formula & symmetry & system & method & remark & result \\
\hline
surface reaction TaCl₅_ads + H_ads → TaCl₄_ads + HCl_ads on Al-terminated Al₃Ta(110) & - & - & optB88-vdW//rev-vdW-DF2 & this method puts whole depositions too far uphill; the program warned about an electronic state & reaction energy (each species adsorbed separately) 0.41 eV \\
dissociation of gas-phase SiH₂FCl⁺ into SiHFCl⁺ and H & - & - & ωB97M-V//ωB97X-D3(BJ) & not checked against measurements & dissociation energy at 0 K 0.38 eV \\
copper (Cu) & Fm-3m, #225 & isolated 1.86 nm thick (111) slab, 9 layers of atoms, upper face decorated with ordered oxygen adatoms at an areal density of 9 nm⁻² & PBEsol on rescaled r2SCAN geometries & functionals differ widely on its moments & largest atomic magnetic moment 0.00 μB \\
transition state of the gas-phase reaction CoCp(CO) + Si(OH)2(OSiH3)2 → CoH(OSi(OH)(OSiH3)2)Cp(CO) & - & triplet path; second reactant: a molecular model of a geminal silanol; surface modeled: silica & ωB97X-D3(BJ) & - & H-O distance (breaking bond) 1.63 Å; H-O Mayer bond order (breaking bond) 0.12; Co-H distance (forming bond) 1.46 Å; Co-H Mayer bond order (forming bond) 0.67; Co-O distance (forming bond) 2.02 Å; Co-O Mayer bond order (forming bond) 0.49 \\
low-density amorphous InGaZnO₄ (4.75 g/cm³) & - & O atom (bonded to 1 In and 2 Ga at 1.86 to 2.09 Å), pristine, quenched model 8 & LAK on r2SCAN geometries & such values missed their lab check; a learned potential made the glass & quadrupole coupling C_Q of ¹⁷O 4.72 MHz \\
magnesium-doped HfO₂ in the polar Pca2_1 phase, Mg on 6.25% of cation sites with compensating V_O on 3.12% of O sites & - & stress-free, one Hf₃₀Mg₂O₆₂ SQS, homogeneous ferroelectric reversal along the tetragonal-mediated path & r²SCAN & the same calculation in r2SCAN+rVV10 missed its lab check; the tetragonal structure is distorted; real films switch at far lower fields & intrinsic coercive field from the path's steepest slope (forward) 14.4 MV/cm; intrinsic coercive field from the path's steepest slope (backward) 12.1 MV/cm \\
YRhSn & P-62m, #189 & geometry optimized at the r²SCAN level & r2SCAN + Boltzmann transport with a constant mean free path & not checked against measurements & transverse orbital magnetoresistance Δρ/ρ (averaged over three axes, with field times mean free path at 100 T nm) 1.2 %; transverse orbital magnetoresistance Δρ/ρ (averaged over three axes, with field times mean free path at 1000 T nm) 33 %; longitudinal orbital magnetoresistance Δρ/ρ (averaged over three axes, with field times mean free path at 100 T nm) 0.48 %; longitudinal orbital magnetoresistance Δρ/ρ (averaged over three axes, with field times mean free path at 1000 T nm) 11 % \\
hydroxylated monoclinic ZrO2(-111), with 4.5 bridging OH per nm² & - & reaction hexyne → C6H10* (in which its C bonds to the surface's O; hexyne = 3-hexyne), 1.33 nm² cell, gas at 10 Pa & transition-state theory on ωB97M-V//r2SCAN+rVV10 & r2SCAN+rVV10 missed its lab check on sticking probabilities; with estimated vibrations & log10 of the rate constant of the reaction from the adsorbed state in s⁻¹ (250 °C) -2.7 \\
amorphous SiO₂ with 4.1 OH per 100 Å² of surface & - & imidazole adsorbed, surface cell area 1.45 nm², p = 10 Pa & transition-state theory on ωB97M-V//r2SCAN+rVV10 & not checked against measurements; one patch of a glass that a learned potential made; the slab has a lower form & log10 of the equilibrium fractional coverage by the intact molecule, ignoring reactions (250 °C) -1.2 \\
EtOH adsorbed on amorphous Si2N2O with 1.7 NH2, 3.4 OH and 3.4 NH per nm² & - & not dissociated, surface concentration 0.85E14 cm-2 & ωB97M-V//r2SCAN+rVV10 & not checked against measurements; one small patch, and a learned potential made the glass; the surface is metastable, as it has a lower form & adsorption energy (negative if bound) -0.90 eV \\
a free-standing (011) film of 8 cation layers cut from polar orthorhombic (Pca21) HfO2 & - & polar axis c, in-plane lattice relaxed, with areas as cut, with 1 × (OH⁻ added on the positive face and H⁺ added on the negative face) per 37 Å² cell & one-shot HSE06 on r2SCAN+rVV10 orbitals and geometries & not checked against measurements; rough, as the bare film leaves this phase & energy change from the bare film (per pair of charges put on the faces, taking up H2O, negative if favorable) 0.606 eV \\
gas-phase reaction RuF5 → RuF4 + F & - & - & a collision-limit estimate on PBE0-D3(BJ) with Lindemann falloff & not checked against measurements & log10 of an upper bound on the rate constant in s⁻¹ (300 °C, in 100 Pa of N2) -6.1 \\